{"compound": "amorphous In-Ga-Zn oxide (In:Ga:Zn = 10:1:1)", "system": "O atom (bonded to 4 In; 3.18 Å from the defect) at an O vacancy with one H 2.1 Å away (charge -1; as H on metal; the missing O was bonded to 3 In and 1 Zn; the metals nearest to the vacant site are In at 1.6 Å, In at 1.8 Å, Zn at 2.4 Å, In at 2.8 Å and In at 3.5 Å)", "method": "r2SCAN meta-GGA", "remark": "such values missed their lab check; a learned potential made the glass; it may ionize in a larger cell; metals trap two of the electrons, and in HSE06 such forms are almost never as stable as charge +1; the sign means little, as η is near 1", "¹⁷O quadrupolar coupling constant C_Q [MHz]": 1.23, "quadrupolar asymmetry parameter ηQ": 0.96}
{"compound": "gallium zinc oxide (amorphous, 5 Ga per 1 Zn)", "system": "O atom (bonded to 3 Ga; 2.37 Å from the defect) at interstitial H (charge +1; as a hydroxyl; nearest metals Ga at 2.4 Å, Ga at 2.5 Å, Ga at 2.9 Å, Ga at 3.0 Å and Ga at 3.0 Å)", "method": "LAK on r2SCAN geometries", "remark": "such values missed their lab check; a learned potential made the glass", "¹⁷O quadrupolar coupling constant C_Q [MHz]": 3.15}
{"compound": "indium gallium oxide (amorphous, 1 In per 2 Ga)", "system": "O atom (bonded to 3 In; 3.10 Å from the defect) at an O vacancy holding one H (charge -1; as H on metal; the missing O was bonded to 3 In and 1 Ga; nearest metals Ga at 1.8 Å, In at 2.2 Å, In at 2.4 Å, In at 2.7 Å and Ga at 2.8 Å)", "method": "HSE06 on r2SCAN geometries", "remark": "such values missed their lab check; a learned potential made the glass; metals trap two of the electrons, and in HSE06 such forms are almost never as stable as charge +1; includes a lasting rearrangement of the glass", "¹⁷O quadrupolar coupling constant C_Q [MHz]": 5.74}
{"compound": "indium gallium oxide (amorphous, 1 In per 5 Ga)", "system": "O atom (bonded to 1 In and 3 Ga; 3.17 Å from the defect) at interstitial H (charge -1; as a hydroxyl; nearest metals Ga at 2.3 Å, Ga at 2.5 Å, Ga at 2.6 Å, Ga at 2.7 Å and Ga at 2.7 Å)", "method": "r2SCAN meta-GGA", "remark": "such values missed their lab check; a learned potential made the glass; metals trap two of the electrons, and in HSE06 such forms are almost never as stable as charge +1; includes a lasting rearrangement of the glass", "¹⁷O quadrupolar coupling constant C_Q [MHz]": 2.46, "quadrupolar asymmetry parameter ηQ": 0.65}
{"compound": "amorphous In-Ga-Zn-O (In:Ga:Zn = 2:1:2)", "system": "O atom (bonded to 2 In, 1 Ga and 1 Zn; 3.25 Å from the defect) at interstitial H (charge -1; as H on metal; nearest metals Zn at 1.6 Å, In at 1.9 Å, Ga at 3.4 Å, Zn at 3.5 Å and Zn at 3.5 Å)", "method": "r2SCAN meta-GGA", "remark": "such values missed their lab check; a learned potential made the glass; usually not the lowest form at this charge", "¹⁷O quadrupolar coupling constant C_Q [MHz]": -1.99, "quadrupolar asymmetry parameter ηQ": 0.45}
{"compound": "indium gallium oxide (amorphous, 2 In per 1 Ga)", "system": "O atom (bonded to 2 In and 1 Ga; to 2 In and 2 Ga without the defect; 3.19 Å from the defect) at an O vacancy holding two H (charge +2; as one H on metal and a hydroxyl; the missing O was bonded to 2 In and 1 Ga; nearest metals Ga at 1.9 Å, In at 2.2 Å, In at 2.2 Å, In at 3.4 Å and In at 3.7 Å)", "method": "r2SCAN meta-GGA", "remark": "such values missed their lab check; a learned potential made the glass", "¹⁷O quadrupolar coupling constant C_Q [MHz]": 3.67, "quadrupolar asymmetry parameter ηQ": 0.25}
{"compound": "amorphous In-Zn oxide (In:Zn = 5:1)", "system": "O atom (bonded to 3 In and 1 Zn at 1.98 to 2.32 Å), defect-free, quenched sample 5", "method": "r2SCAN with semicore states", "remark": "such values missed their lab check; a learned potential made the glass", "¹⁷O quadrupolar coupling constant C_Q [MHz]": 1.85}
{"compound": "amorphous In-Ga-Zn-O (In:Ga:Zn = 1:2:1)", "system": "O atom (bonded to 2 In and 2 Ga; 2.81 Å from the defect) at interstitial H (charge -1; as H on metal; nearest metals In at 1.7 Å, Ga at 1.8 Å, Ga at 2.5 Å, Zn at 3.1 Å and Ga at 3.4 Å)", "method": "LAK on r2SCAN geometries", "remark": "such values missed their lab check; a learned potential made the glass; usually not the lowest form at this charge; includes a lasting rearrangement of the glass", "¹⁷O quadrupolar coupling constant C_Q [MHz]": -1.68}
{"compound": "indium zinc oxide (amorphous, 2 In per 1 Zn)", "system": "O atom (bonded to 3 In and 1 Zn; to 2 In and 1 Zn without the defect; 3.07 Å from the defect) at an O vacancy (charge 0; the missing O was bonded to 3 In; nearest metals In at 1.9 Å, In at 2.0 Å, In at 2.5 Å, Zn at 3.0 Å and Zn at 3.1 Å)", "method": "r2SCAN meta-GGA", "remark": "such values missed their lab check; a learned potential made the glass", "¹⁷O quadrupolar coupling constant C_Q [MHz]": 3.16, "quadrupolar asymmetry parameter ηQ": 0.61}
{"compound": "gallium zinc oxide (amorphous, 1 Ga per 5 Zn)", "system": "O atom (bonded to 1 Ga and 3 Zn; 2.14 Å from the defect) at interstitial H (charge -1; as a hydroxyl; nearest metals Zn at 2.4 Å, Zn at 2.4 Å, Zn at 2.5 Å, Ga at 2.6 Å and Zn at 2.8 Å)", "method": "LAK on r2SCAN geometries", "remark": "such values missed their lab check; a learned potential made the glass; metals trap two of the electrons, and in HSE06 such forms are almost never as stable as charge +1", "¹⁷O quadrupolar coupling constant C_Q [MHz]": 2.52}
{"compound": "amorphous In-Ga-Zn-O (In:Ga:Zn = 3:2:1)", "system": "O atom (bonded to 1 In, 1 Ga and 2 Zn; 3.21 Å from the defect) at interstitial H (charge -1; as a hydroxyl; nearest metals Zn at 2.4 Å, Zn at 2.6 Å, Ga at 2.7 Å, In at 2.7 Å and In at 3.0 Å)", "method": "HSE06 on r2SCAN geometries", "remark": "such values missed their lab check; a learned potential made the glass; metals trap two of the electrons, and in HSE06 such forms are almost never as stable as charge +1; includes a lasting rearrangement of the glass", "¹⁷O quadrupolar coupling constant C_Q [MHz]": -4.35}
{"compound": "amorphous In-Zn oxide (In:Zn = 1:5)", "system": "O atom (bonded to 4 Zn; 3.05 Å from the defect) at an O vacancy holding one H (charge +1; as H on metal; the missing O was bonded to 4 Zn; nearest metals Zn at 1.9 Å, Zn at 1.9 Å, Zn at 2.1 Å, Zn at 2.6 Å and Zn at 3.2 Å)", "method": "r2SCAN meta-GGA", "remark": "such values missed their lab check; a learned potential made the glass", "¹⁷O quadrupolar coupling constant C_Q [MHz]": -2.19, "quadrupolar asymmetry parameter ηQ": 0.74}
{"compound": "amorphous In-Ga-Zn-O (In:Ga:Zn = 1:4:1)", "system": "O atom (bonded to 2 Ga and 1 Zn at 1.86 to 1.92 Å), pristine, quenched model 6", "method": "r2SCAN with semicore states", "remark": "such values missed their lab check; a learned potential made the glass", "¹⁷O quadrupolar coupling constant C_Q [MHz]": 4.46}
{"compound": "amorphous In-Ga-Zn-O (In:Ga:Zn = 5:1:3)", "system": "O atom (bonded to 2 In and 2 Zn; 3.63 Å from the defect) at interstitial H (charge +1; as a hydroxyl; nearest metals Ga at 2.3 Å, In at 2.5 Å, Ga at 2.8 Å, In at 2.9 Å and Zn at 3.0 Å)", "method": "LAK on r2SCAN geometries", "remark": "such values missed their lab check; a learned potential made the glass; includes a lasting rearrangement of the glass", "¹⁷O quadrupolar coupling constant C_Q [MHz]": 2.72}
{"compound": "am-Ga2O3", "system": "O atom (bonded to 3 Ga; 2.49 Å from the defect) at an O vacancy holding one H (charge +1; as H on metal; the missing O was bonded to 3 Ga; nearest metals Ga at 1.8 Å, Ga at 2.1 Å, Ga at 2.4 Å, Ga at 3.2 Å and Ga at 3.5 Å)", "method": "r2SCAN meta-GGA", "remark": "such values missed their lab check; a learned potential made the glass", "¹⁷O quadrupolar coupling constant C_Q [MHz]": 6.53, "quadrupolar asymmetry parameter ηQ": 0.41}
{"compound": "am-InGaZnO4", "system": "O atom (bonded to 2 In, 1 Ga and 1 Zn; 2.68 Å from the defect) at an O vacancy holding two H (charge 0; as one H on metal and a hydroxyl; the missing O was bonded to 3 In; nearest metals In at 2.0 Å, In at 2.2 Å, In at 2.3 Å, Zn at 3.0 Å and In at 3.2 Å)", "method": "LAK on r2SCAN geometries", "remark": "such values missed their lab check; a learned potential made the glass; includes a lasting rearrangement of the glass", "¹⁷O quadrupolar coupling constant C_Q [MHz]": 1.59}
{"compound": "amorphous In-Ga-Zn-O (In:Ga:Zn = 2:3:1)", "system": "O atom (bonded to 2 In and 1 Ga; 3.47 Å from the defect) at an O vacancy holding one H (charge +1; as H on metal; the missing O was bonded to 2 In and 2 Ga; nearest metals Ga at 1.9 Å, Ga at 2.2 Å, In at 2.4 Å, In at 2.4 Å and Zn at 3.5 Å)", "method": "r2SCAN meta-GGA", "remark": "such values missed their lab check; a learned potential made the glass", "¹⁷O quadrupolar coupling constant C_Q [MHz]": 6.27, "quadrupolar asymmetry parameter ηQ": 0.38}
{"compound": "amorphous In-Ga-Zn-O (In:Ga:Zn = 3:1:1)", "system": "O atom (bonded to 1 In, 1 Ga and 1 Zn; 3.75 Å from the defect) at an O vacancy (charge +2; the missing O was bonded to 3 In and 1 Zn; nearest metals Zn at 2.1 Å, In at 2.3 Å, In at 2.4 Å, In at 2.6 Å and Ga at 3.8 Å)", "method": "LAK on r2SCAN geometries", "remark": "such values missed their lab check; a learned potential made the glass; the sign means little, as η is near 1", "¹⁷O quadrupolar coupling constant C_Q [MHz]": -3.52}
{"compound": "amorphous In-Zn oxide (In:Zn = 1:1)", "system": "O atom (bonded to 2 In and 2 Zn; 3.75 Å from the defect) at an O vacancy with one H 2.2 Å away (charge -1; as H on metal; the missing O was bonded to 2 In and 1 Zn; the metals nearest to the vacant site are Zn at 1.7 Å, In at 1.7 Å, In at 1.9 Å, Zn at 3.1 Å and Zn at 3.5 Å)", "method": "HSE06 on r2SCAN geometries", "remark": "such values missed their lab check; a learned potential made the glass; it may ionize in a larger cell; metals trap two of the electrons, and in HSE06 such forms are almost never as stable as charge +1", "¹⁷O quadrupolar coupling constant C_Q [MHz]": -2.47}
{"compound": "amorphous In-Ga-Zn-O (In:Ga:Zn = 1:1:2)", "system": "O atom (bonded to 3 In; 3.25 Å from the defect) at interstitial H (charge +1; as a hydroxyl; nearest metals Zn at 2.4 Å, Zn at 2.4 Å, Zn at 2.5 Å, In at 2.7 Å and Zn at 2.8 Å)", "method": "HSE06 on r2SCAN geometries", "remark": "such values missed their lab check; a learned potential made the glass; includes a lasting rearrangement of the glass", "¹⁷O quadrupolar coupling constant C_Q [MHz]": 6.52}
{"compound": "amorphous In-Ga-Zn-O (In:Ga:Zn = 2:1:3)", "system": "O atom (bonded to 1 In and 3 Zn; 3.31 Å from the defect) at an O vacancy (charge 0; the missing O was bonded to 1 In, 1 Ga and 1 Zn; nearest metals Ga at 1.7 Å, Zn at 1.7 Å, In at 2.2 Å, In at 3.0 Å and Zn at 3.3 Å)", "method": "r2SCAN meta-GGA", "remark": "such values missed their lab check; a learned potential made the glass", "¹⁷O quadrupolar coupling constant C_Q [MHz]": -1.52, "quadrupolar asymmetry parameter ηQ": 0.66}
{"compound": "gallium zinc oxide (amorphous, 1 Ga per 1 Zn)", "system": "O atom (bonded to 1 Ga and 3 Zn; 2.86 Å from the defect) at an O vacancy holding one H (charge +1; as H on metal; the missing O was bonded to 1 Ga and 2 Zn; nearest metals Zn at 2.0 Å, Ga at 2.1 Å, Zn at 2.3 Å, Ga at 2.9 Å and Ga at 3.2 Å)", "method": "r2SCAN meta-GGA", "remark": "such values missed their lab check; a learned potential made the glass", "¹⁷O quadrupolar coupling constant C_Q [MHz]": 3.65, "quadrupolar asymmetry parameter ηQ": 0.58}
{"compound": "am-In2O3", "system": "O atom (bonded to 3 In at 2.12 to 2.23 Å), pristine, quenched model 7", "method": "LAK on r2SCAN geometries", "remark": "such values missed their lab check; a learned potential made the glass", "¹⁷O quadrupolar coupling constant C_Q [MHz]": 2.56}
{"compound": "amorphous In-Ga-Zn-O (In:Ga:Zn = 1:3:6)", "system": "O atom (bonded to 1 Ga and 3 Zn; 3.35 Å from the defect) at an O vacancy (charge 0; the missing O was bonded to 2 Ga and 2 Zn; nearest metals Ga at 1.5 Å, Zn at 1.6 Å, Zn at 2.3 Å, Ga at 2.7 Å and Ga at 3.5 Å)", "method": "r2SCAN meta-GGA", "remark": "such values missed their lab check; a learned potential made the glass; the sign means little, as η is near 1", "¹⁷O quadrupolar coupling constant C_Q [MHz]": 2.05, "quadrupolar asymmetry parameter ηQ": 0.99}